r2SCAN+rVV10 run on Y-doped brookite TiO2 (2 Y on Ti sites and 1 oxygen vacancy per 8 f.u.), lowest-energy arrangement identified, zero stress, space group P-1 (remark: not checked against measurements; the brookite cell is partly reconstructed; the brookite cell's phonons weren't tested) finished: min(a, b, c) = 5.046 angstrom, intermediate lattice parameter = 5.238 angstrom, length of the longest cell axis = 10.242 angstrom, volume per formula unit = 33.48 Å^3, max. displacement from ideal site = 1.13 angstrom
HSE06 on r2SCAN geometries (VASP) run on GaAs (gallium arsenide) (space group #216), Zn replacing Ga at the coherent twin interface with (111) twin plane, rotation-type twin, net charge -1, vs. the equivalent bulk site on whichever side of the polar fault is lower in energy (remark: not checked against measurements; uncertain by about 0.005 eV from the potential step across the fault) finished: E_site (hexagonal stacking, 1.2 Å from the fault midplane toward the anion face) = 0.002 eV, E_seg (cubic stacking, 2.0 Å from the fault midplane toward the cation face) = 0.013 eV, site energy E_site in cubic (ABC) stacking at a distance of 4.5 Å from the central plane of the fault in the anion-face direction = 0.000 eV
rev-vdW-DF2//r2SCAN+rVV10 run on bulk ScF3 (space group Pm-3m), etch reaction ScF3(s) + 2 PMe3(g) → ScF3(PMe3)2(g) (remark: only r2SCAN+rVV10 has a lab check's verdict) finished: overall energy of reaction per atom etched = 1.25 eV
B3LYP-D4/C-PCM run on second transition state in the aqueous oxidation of the Ga-P bond of GaCl2(H2O)-PH2 (a cluster model of GaP) by H2O2, 3 further explicit waters, etchant at 1 mol/L, multistep oxidation; at this point: H transfer finished: distance between the central Ga and the leaving P = 2.398 angstrom, magnitude of the imaginary wavenumber = 428 cm⁻¹
r2SCAN run on amorphous In-Ga-Zn oxide (In:Ga:Zn = 10:1:1), O atom (bonded to 2 In and 1 Ga; 3.86 Å from the defect) at interstitial H (charge -1; as H on metal; nearest metals In at 1.9 Å, In at 2.2 Å, In at 2.5 Å, In at 3.4 Å and In at 3.6 Å) (remark: such values missed their lab check; a learned potential made the glass; usually not the lowest form at this charge; includes a lasting rearrangement of the glass) finished: ¹⁷O quadrupolar coupling constant C_Q = 5.61 MHz, electric field gradient asymmetry parameter = 0.63
ωB97M-V without VV10//ωB97X-D3(BJ) run on gaseous Sc(OMe)2, name: dimethoxoscandium (remark: not checked against measurements) finished: static electronic polarizability (α_xx + α_yy + α_zz)/3 = 18.5 Å^3
rev-vdW-DF2 run on phenol adsorbed on bare RuAl(110), adsorbed as the whole molecule, 1.00 per square nanometre (remark: the same calculation in r2SCAN+rVV10 missed its lab check) finished: ΔE_ads (negative means binding) = -1.65 eV
rev-vdW-DF2 run on formation of Al(CH3CH(CH2)CH3)F* and F* from Al(CH3CH(CH2)CH3)F2* on the Al3Ta(110) surface terminated by aluminum finished: breaking Al-F bond distance at the TS = 3.00 angstrom, absolute value of the transition-state imaginary frequency, frozen slab = 129 cm⁻¹, q_Bader(ads) at the TS = -1.23 e, E_ZPE(TS) − E_ZPE(IS) = -0.01 eV